PbSn2ZnTe4 [Pmm2] (at 1 GPa) was studied in PET-OMat-S (machine-learned potential), where its V/N equals 31 A^3/atom.
Within r²SCAN, Ti9Al3C2N [P-3m1] (-3.6% biaxial strain in the (10-10) plane) is found to have a V/N of 14 A^3/atom.
CsRbAgAs [No. 11] (in the unit cell of CsRbAgSb) was studied in revM11, where its computed electronic band gap equals 4.8 eV.
YBO2Se [Cmc21] (+1.2% uniaxial strain along [010]) was studied in HSE06, where its distance from O to its farthest first-shell neighbor equals 1.388 Å and its mean transverse normal strain equals -0.195 %.
Within PBEsol, VS [No. 186] is found to have a N(E) within ~0.2 eV of EF of 0.807 states/eV per atom, a Fermi-surface average of vF of 2.686 10⁵ m/s, a spin polarisation near the Fermi level of -34.50 %, a largest on-site spin moment of 1.939 μ_B and a total energy with respect to the Pnma structure of 537.6 meV per atom.
Within HSE06, Cs2CdSnTeSe3 [No. 35] is found to have a computed electronic band gap of 2.4 eV.
IrAuS4 [No. 10] was studied in r²SCAN, where its computed electronic band gap equals 0.6 eV.
Within r²SCAN, TiCrNi6 [No. 25] is found to have a V/N of 11 A^3/atom.